| crystal | system | functional | remark | IR intensity gain per cell, expressed as a single line of equal peak height [km/mol] |
|---|---|---|---|---|
| Q³ α-cristobalite SiO2(101) surface (4.9 SiOH nm⁻²) | gain peak (mostly the O-H stretch of hydrogen-bonded OH bonded to Si; the lower in wavenumber of 2 such) in the infrared difference spectrum (after less before, reacting groups only, field normal to the surface, 20 cm-1 line width) of the step O-H* + SiMe3(OMe) → O-SiMe2(OMe)* + CH4, simulation cell of 1.6 nm² | r2SCAN+rVV10 | not checked against measurements; the product may have lower forms | 190 |
| O/Ru(0001) at θ = 1/4 ML, hcp hollow sites, (2×2) | gain peak (mostly the antisymmetric C-H stretch of CH3 bonded to Si) in the infrared difference spectrum (after less before, reacting groups only, field normal to the surface, 20 cm-1 line width) of the step SiMe3(NMe2) → SiMe3* + NMe2*, simulation cell of 1.0 nm² | r2SCAN+rVV10 | not checked against measurements; the product may have lower forms | 15 |